DFT results

r²SCAN gives an In atom (neighbours O at 2.04, 2.08, 2.19 and 2.20 Å; nearest metal Zn at 3.01 Å; 1.9 Å from the defect) with the most spin in its sphere at an O vacancy (charge +1; the missing O was bonded to 4 In; nearest metals In at 1.9 Å, In at 2.2 Å, In at 2.3 Å, In at 2.4 Å and Ga at 3.4 Å) in a-InGaZnO (In:Ga:Zn = 3:1:2) (remark: not checked against measurements; a learned potential made the glass; it may ionize in a larger cell; this method's Ga and In couplings were 30 to 70% too small in two measured radicals; the isotropic part lacks core polarization) an isotropic hyperfine parameter a for In-115 of 2641 MHz, a ¹¹⁵In hyperfine coupling tensor principal component (smallest in magnitude) of 2568 MHz, a principal value of A(¹¹⁵In) with the second-largest magnitude of 2570 MHz and a principal value of A(¹¹⁵In) with the largest magnitude of 2786 MHz.
r²SCAN gives an In atom (neighbours O at 2.08, 2.12, 2.13, 2.15 and 2.17 Å; nearest metal Zn at 3.02 Å; 4.37 Å from the defect) at an O vacancy holding one H (charge 0; as H on metal; the missing O was bonded to 2 In and 2 Zn; nearest metals In at 1.8 Å, In at 2.0 Å, In at 2.5 Å, Zn at 2.5 Å and Zn at 2.8 Å) in a-InGaZnO (In:Ga:Zn = 5:1:6) (remark: not checked against measurements; a learned potential made the glass; it may ionize in a larger cell; this method's Ga and In couplings were 30 to 70% too small in two measured radicals; the isotropic part lacks core polarization; this form is never the stable one in HSE06) an isotropic hyperfine parameter a for In-115 of 56.6 MHz, a ¹¹⁵In hyperfine coupling tensor principal component (smallest in magnitude) of 53.6 MHz, a principal value of A(¹¹⁵In) with the second-largest magnitude of 53.8 MHz and a principal value of A(¹¹⁵In) with the largest magnitude of 62.4 MHz.